DFT results

* Fe2P (iron phosphide) (space group No. 189), nickel at the iron position (15-fold site), 8.33% Ni: DFT-PBEsol electronic DOS in a window of about ±0.4 eV centered on the Fermi energy 0.902 states/eV per atom, DOS spin polarization near E_F -39.22 %, total magnetic moment per cell 15.15 Bohr magnetons, largest single-site spin moment (m_max) 2.143 Bohr magnetons
* perovskite-type LaRh3B, oxygen at the boron position, 14.3% O: DFT-r2SCAN (remark: doubtful) electronic DOS in a window of about ±0.4 eV centered on the Fermi energy 0.563 states/eV per atom
* (11-20) CuPt-ordered InP0.5As0.5 surface, 6.3 Å film: DFT-HSE06 computed direct band gap 1.401 eV
* CaMgHf2P4 (calcium magnesium hafnium phosphide) (space group No. 123), neutral antisite calcium on the magnesium sublattice, 64-atom cell: DFT-r2SCAN (remark: doubtful) electronic DOS in a window of about ±0.4 eV centered on the Fermi energy 0.233 states/eV per atom
* ordered HgSe0.75S0.25 (space group No. 215): AM05 mixing enthalpy with respect to F-43m HgSe and F-43m HgS 4.229 meV atom⁻¹
* MnP-type PdSi (space group Pnma), (100) surface, 11.1 Å film: optB88-vdW work function Φ 4.88 eV
* AlNbO4 (aluminum niobium oxide) (space group No. 36): DFT-HSE06 computed bandgap energy 4.62 eV
* Pb2TiRuO6 (space group I4/m), F substituting for O (site 1 of 2), 8.33% F: PBEsol+U electronic DOS in a window of about ±0.4 eV centered on the Fermi energy 0.345 states/eV per atom, DOS spin polarization near E_F -47.57 %, total magnetic moment per cell 2.977 Bohr magnetons, largest single-site spin moment (m_max) 0.865 Bohr magnetons
* ZrSn2S6 (zirconium tin sulfide) (space group No. 12), nanosheet, 2 layers: PBE+D3(BJ) energy of cleavage 0.35 J m-2
* CoNiB (space group Fmmm): SevenNet-l3i5 (machine-learned potential) bulk modulus B 245 GPa
* ScTaSe2Te2 (space group No. 156), bismuth at the tellurium position (next to 3 Ta), 12.5% Bi: r²SCAN+rVV10 electronic DOS in a window of about ±0.4 eV centered on the Fermi energy 0.456 states/eV per atom
* PdAsSe, (110) film, about 9 Å thick: DFT-PBEsol work function Φ 5.08 eV
* delafossite PdCoO2 (space group No. 166), phosphorus at the oxygen position, 1 in 14: DFT-r2SCAN (remark: doubtful: it includes the strain energy of another functional's geometry) energy of substitution 3.83 eV
* BaZrTe6 (barium zirconium telluride) (space group No. 38): PBE+D3(BJ) heat of formation -0.70 eV per atom
* WSSe (space group No. 187), neutral sulfur interstitial, 36-atom cell, from the pure elements: PET-OMat-S+D3(BJ) (machine-learned potential) formation energy E_f 1.53 eV
* LiCaSn (space group P-6m2), Zn substituting for Li (3-fold site), 1 in 12: DFT-PBEsol (remark: doubtful) electronic DOS in a window of about ±0.4 eV centered on the Fermi energy 0.341 states/eV per atom